Calculated properties

## hexagonal rhodium monoboride
DFT (PBEsol) results
volume: 10.0 Å³/atom

## orthorhombic In5As3S3 (space group Pmm2), +2.4% biaxial strain parallel to (010)
PET-MAD-S 1.6 (machine-learned potential) results
volume: 29.6 Å³/atom

## orthorhombic TiNb3Ga4 (space group Pmm2), +2% biaxial strain parallel to (001)
DFT (r2SCAN) results
volume: 16.8 Å³/atom

## monoclinic Fe3Te4 (space group C2/m)
PET-OMat-S (machine-learned potential) results
remark: not the ground state
volume: 19.9 Å³/atom

## fcc Ar (space group Fm-3m), at 6 GPa
vdW-DF3-opt2 results
volume: 23.9 Å³/atom

## RbBr3 (space group R-3m)
DFT (PBEsol) results
volume: 51.0 Å³/atom

## tetragonal Mn2Au3 (space group I4/mmm), +3% biaxial strain parallel to (001)
DFT (PBEsol) results
volume: 16.4 Å³/atom

## rhombohedral Mg7S2Se2Te3 (space group R3m), -0.75% biaxial strain parallel to (11-20)
DFT (PBEsol) results
volume: 27.7 Å³/atom

## rhombohedral OsNiF6 (space group R-3)
MS-PBEl results
volume: 13.4 Å³/atom

## orthorhombic HfFe2Sn3 (space group Cmmm)
DFT (r2SCAN) results
volume: 19.5 Å³/atom

## Ta2W3Mo2 (space group R-3m), -2% biaxial strain in the (0001) plane
PET-MAD-S 1.6 (machine-learned potential) results
volume: 16.0 Å³/atom

## tetragonal SbSeO (space group I4/mmm)
MACE-MPA-0 (machine-learned potential) results
volume: 20.0 Å³/atom